Within PBEsol, BaSrTiSnO6 (F-43m, no. 216) (remark: doubtful) is found to have a direction-averaged hole mass mh (harmonic mean) of 1.062 m₀.